Calculated properties

At the optB88-vdW level, TiAl3-type TaGa$_3$ shows a density of states within about 0.2 eV of the Fermi energy of 0.229 states/eV per atom.

At the r²SCAN level, beta-tin (at 6 GPa) shows a density of states within about 0.2 eV of the Fermi energy of 0.401 states/eV per atom, an average band velocity magnitude at E$_F$ of 14.03 10⁵ m/s, a directionally averaged bare plasma frequency of 9.501 eV, a basal-plane Drude plasma energy ħω_p of 9.680 eV, a bare c-axis plasma frequency ω$_p$,c of 9.131 eV and a directionally averaged resistivity–mean free path product of 8.310 10⁻¹⁶ Ω m².

According to DFT-LDA, Ti$_3$AlC in Pm$\bar{3}$m, #221 has a density of states within about 0.2 eV of the Fermi energy of 0.601 states/eV per atom.

According to optB88-vdW, ordered HfTa$_{0.5}$Nb$_{0.5}$C$_2$ in P4/mmm, #123 has a density of states within about 0.2 eV of the Fermi energy of 0.276 states/eV per atom.

At the GGA-PBEsol level, WTaC$_2$ in P3m1, #156 shows a density of states within about 0.2 eV of the Fermi energy of 0.605 states/eV per atom, an average band velocity magnitude at E$_F$ of 3.705 10⁵ m/s, a directionally averaged bare plasma frequency of 4.489 eV, a basal-plane Drude plasma energy ħω_p of 3.418 eV, a bare c-axis plasma frequency ω$_p$,c of 6.090 eV and a directionally averaged resistivity–mean free path product of 11.04 10⁻¹⁶ Ω m².

At the r²SCAN level, TiCoCuAl in P4mm, #99 shows a density of states within about 0.2 eV of the Fermi energy of 0.634 states/eV per atom, an average band velocity magnitude at E$_F$ of 3.024 10⁵ m/s, a directionally averaged bare plasma frequency of 4.121 eV, a basal-plane Drude plasma energy ħω_p of 4.420 eV, a bare c-axis plasma frequency ω$_p$,c of 3.446 eV and a directionally averaged resistivity–mean free path product of 11.88 10⁻¹⁶ Ω m².

At the GGA-PBE level, L12 PtCu$_3$ shows a density of states within about 0.2 eV of the Fermi energy of 0.445 states/eV per atom and an average band velocity magnitude at E$_F$ of 5.303 10⁵ m/s.

At the GGA-PBE level, TiAlN$_2$ in P4/nmm, #129 (at the lattice parameters of ScAlN$_2$) shows a density of states within about 0.2 eV of the Fermi energy of 0.249 states/eV per atom.

At the r²SCAN level, strontium diboride (SrB$_2$) in P6/mmm, #191 shows a density of states within about 0.2 eV of the Fermi energy of 0.447 states/eV per atom, an average band velocity magnitude at E$_F$ of 4.225 10⁵ m/s, a directionally averaged bare plasma frequency of 4.304 eV, a basal-plane Drude plasma energy ħω_p of 4.836 eV, a bare c-axis plasma frequency ω$_p$,c of 2.967 eV and a directionally averaged resistivity–mean free path product of 13.27 10⁻¹⁶ Ω m².

In the lab, Rb (bcc, Im-3m) at ambient pressure shows a shear modulus of 0.91 GPa, a Young's modulus of 2.35 GPa and a C11 of 2.96 GPa. In the lab, Rb (cubic, Im-3m) at ambient pressure shows a C12 of 2.5 GPa (single crystal, 170 K). According to DFT-LDA, Rb in Im-3m (at 6 GPa) has a density of states within about 0.2 eV of the Fermi energy of 0.925 states/eV per atom, an average band velocity magnitude at E$_F$ of 5.481 10⁵ m/s, a G$_{Hill}$ of 3.22 GPa, an aggregate Young's modulus Y (VRH) of 9.17 GPa, an elastic stiffness constant C$_{11}$ of 20.83 GPa and an elastic stiffness constant C$_{12}$ of 19.12 GPa.

According to DFT-LDA, 1T-palladium ditelluride (uniaxial strain ∥ [11$\bar{2}$0]: -4.5%, transverse dimensions constant) has a density of states within about 0.2 eV of the Fermi energy of 0.463 states/eV per atom and an average band velocity magnitude at E$_F$ of 7.189 10⁵ m/s.

At the DFT-LDA level, omega-phase titanium (remark: doubtful: the average over energy may be far from the value at the Fermi level itself, and can even change the other way) shows a density of states within about 0.2 eV of the Fermi energy of 0.974 states/eV per atom.

At the LAK level, CaPd$_5$ in P6/mmm, #191 shows a density of states within about 0.2 eV of the Fermi energy of 0.830 states/eV per atom.

According to DFT-LDA, IrCuAl$_2$ in P4/mmm, #123 (at the lattice parameters of NiCuAl$_2$) has a density of states within about 0.2 eV of the Fermi energy of 0.233 states/eV per atom and an average band velocity magnitude at E$_F$ of 7.808 10⁵ m/s.

At the AM05 level, Nb$_2$SC MAX phase shows a density of states within about 0.2 eV of the Fermi energy of 0.414 states/eV per atom.

According to GGA-PBE, AlB2-type VB2 in P6/mmm (+1.5% uniaxial strain along [11-20], other dimensions held) has a density of states within about 0.2 eV of the Fermi energy of 0.399 states/eV per atom and an average band velocity magnitude at E$_F$ of 4.950 10⁵ m/s.